Calculated properties

1. Nb$_{2}$SbO$_{7}$F (space group No. 65): DFT (r2SCAN) density 5.52 g/cm³
2. Sr$_{11}$Ga$_{4}$Sn$_{3}$ (space group No. 225): DFT (r2SCAN) density 4.16 g/cm³
3. Ba$_{4}$GaO (space group No. 31): DFT (r2SCAN) density 4.34 g/cm³
4. La$_{2}$PdAu$_{3}$Ge$_{4}$ (space group No. 115): DFT (r2SCAN) density 10.2 g/cm³
5. Zr$_{2}$NiZn$_{3}$ (space group No. 194): DFT (r2SCAN) density 7.65 g/cm³
6. Sr$_{3}$CaRe$_{2}$N$_{6}$ (space group No. 164): DFT (r2SCAN) (remark: elastically unstable) density 5.55 g/cm³
7. Sb2TeSe5 (space group Cmcm): r2SCAN+rVV10 density 5.01 g/cm³
8. MgRhPtGa (space group No. 216): DFT (r2SCAN) (remark: elastically unstable) density 11.4 g/cm³